DFT results

With DFT (r2SCAN), we obtain for Pb2Cd2Sn4Te3S5 (Cm) a calculated VBM–CBM gap of 0.00 eV.
With hybrid DFT (HSE06), we obtain for Mg4Te3Se (Pm-3m, #221) a calculated VBM–CBM gap of 1.05 eV.
With hybrid DFT (HSE06), we obtain for cupric oxide (CuO) (P42/mmc, #131) a calculated VBM–CBM gap of 0.00 eV.
With r2SCAN+rVV10, we obtain for the (001) face of Nb2WMo8 (C2/m, #12) (6.8-Å-thick slab) a calculated VBM–CBM gap of 0.00 eV.
With HISS, we obtain for Co2AgAl3 (P4/mmm, #123) a calculated VBM–CBM gap of 0.00 eV.
Calculations on Zn3S2Se (Cmc21, #36) with hybrid DFT (HSE06) yield a calculated VBM–CBM gap of 2.85 eV.
Calculations on RhNi2Al3 (P4/mmm, #123) with DFT (r2SCAN) yield a calculated VBM–CBM gap of 0.00 eV.
Calculations on the (10-10) surface of NaClF2 (R-3m) (8.6 Å film) with DFT-PBEsol yield a calculated VBM–CBM gap of 1.73 eV.